First-principles data

We ran WC on V3Mo2 [R-3m] (uniaxial strain ε = -2.25% along [0001]) and found that its N(E) within ~0.2 eV of E_F is 0.950 states/eV per atom.